## tetragonal BeTe (P42/mnm, tetragonal)
LDA results
computed band gap: 1.94 eV
experiment: BeTe (F-43m): band gap = 2.8 eV

## rhombohedral BeMg4SSe4 (R3m, rhombohedral)
HSE06 results
computed band gap: 3.58 eV